Computed values

| Crystal | Symmetry | Case | Functional | Remark | Result |
|---|---|---|---|---|---|
| rhombohedral Sc2SbTe | R3m | - | PET-OMat-S (machine-learned potential) | - | energy of formation -1.0 eV/atom |
| K5AuI4 | I4/mmm | neutral Li interstitial, 30-atom cell, from the pure elements | SevenNet-0 (machine-learned potential) | - | defect formation energy -0.5 eV |
| trigonal Ti10Sn7 | P-31m | - | HISS | - | density of states within about 0.4 eV of the Fermi level 0.573 states/eV per atom |
| ZrCu2Zn | Fm-3m | neutral Zr-on-Zn antisite, 32-atom cell, from the pure elements | GGA-PBEsol | - | defect formation energy 1.8 eV |
| Na2NiO2 | Cmc21 | Cr substituting for Ni, 1 in 6 | r²SCAN | - | lattice constant a 2.830 Å; lattice constant b 10.13 Å; lattice constant c 8.272 Å; mean distance from the doped site to its 4 nearest neighbours 1.972 Å; change in volume per atom 1.955 % |
| orthorhombic CsYLuBr7 | Amm2 | - | HSE | - | calculated band gap 4.2 eV |
| Fe2Hf3Si4 | C2/m | (010) surface, 7.8 Å film | GGA-PBEsol | - | net moment 0.2 μB/atom |
| Sc6IrO12 | R-3 | - | TM | - | calculated widest gap near the Fermi level 2.549 eV; calculated gap between filled and empty levels 0.537 eV |
| monoclinic Mg2C3(100) | C2/m | 14.0-Å-thick slab | r²SCAN | - | electron affinity 3.0 eV |
| trigonal Ti2Co3Ga | P-3m1 | - | MACE-MPA-0 (machine-learned potential) | - | energy of formation -0.5 eV/atom |
| monoclinic Mg4LaZn8 | C2/m | neutral zinc antisite on the magnesium site (Zn_Mg) (site 1 of 2), 26-atom supercell, referenced to the pure elements | vdW-DF2 | doubtful: it includes the strain energy of another functional's geometry | defect formation energy 0.0 eV |
| trigonal Cd3HgZn2Te6 | P3m1 | neutral interstitial copper (Cu_i), 36-atom simulation cell | HSE | doubtful | calculated widest gap near the Fermi level 0.981 eV |
| rhombohedral CoNiCu2 | R3m | - | PET-OMat-S (machine-learned potential) | - | shear modulus (Hill average) 68.20 GPa; Young's modulus (Hill average) 180.2 GPa; elastic constant C11 290.8 GPa; elastic constant C12 122.8 GPa; elastic constant C13 96.54 GPa; elastic constant C33 298.0 GPa |
| scheelite-type BaWO4 | I41/a | Zr substituting for W, 1 in 8 | GGA-PBEsol | - | substitution energy 3.1 eV |
| trigonal Sc2Hf3N4 | P-3m1 | substitutional bismuth on the hafnium site (Bi_Hf) (3-fold site), site fraction 1/12 | r²SCAN | - | lattice constant a 3.201 Å; lattice constant c 13.20 Å; mean distance from the doped site to its 3 nearest neighbours 2.839 Å; change in volume per atom 1.861 % |
| rhombohedral Al4C3 | R-3m | substitutional rhodium on the aluminum site (Rh_Al) (4-fold site), site fraction 1/28 | GGA-PBEsol | - | substitution energy 3.6 eV |
| tetragonal Ba2Mg4InGa3 | P-4m2 | substitutional zinc on the indium site (Zn_In), site fraction 1/4 | r²SCAN | - | density of states within about 0.4 eV of the Fermi level 0.598 states/eV per atom |
| monoclinic MoCrAs4 | Cm | - | PET-OMat-S (machine-learned potential) | - | shear modulus (Hill average) 74.73 GPa; Young's modulus (Hill average) 181.4 GPa; Poisson's ratio (Hill average) 0.214; longitudinal speed of sound in a polycrystal 5.208 km/s; transverse speed of sound in a polycrystal 3.142 km/s; elastic Debye temperature 407.4 K |
| tetragonal ScMnGe(001) | I4/mmm | 6.7-Å-thick slab | DFT-LDA | - | density of states within about 0.2 eV of the Fermi level 0.933 states/eV per atom; spin polarisation near the Fermi level -33.40 %; largest spin moment on one atom 1.474 μB |
| FrAgF5 | C2/m | neutral Cu interstitial, 28-atom cell, from the pure elements | TM | doubtful: it includes the strain energy of another functional's geometry | defect formation energy -1.5 eV |
| monoclinic In4GaAl2As7 | Cm | neutral arsenic vacancy defect (Vac_As) (site 2 of 7), 42-atom simulation cell | r²SCAN | - | mean outward shift of the defect site's first shell of neighbours -0.193 Å; largest shift of a host atom 0.519 Å |
| thortveitite-type In2Ge2O7 | C2/m | Cr substituting for Ge, 1 in 8 | BEEF-vdW | - | net spin moment of the cell 1.999 μB; largest spin moment on one atom 1.803 μB |
| GaB4P4Sb | Imm2 | neutral B vacancy (site 3 of 4), 50-atom cell | GGA-PBEsol | - | density of states within about 0.4 eV of the Fermi level 0.136 states/eV per atom |
| orthorhombic Y2PdAuAl4 | Amm2 | - | r²SCAN | - | lattice constant a 6.829 Å; lattice constant b 4.362 Å; lattice constant c 10.26 Å; density 6.399 g/cm³; mean distance to the nearest neighbour 2.685 Å; shortest distance between two atoms 2.586 Å |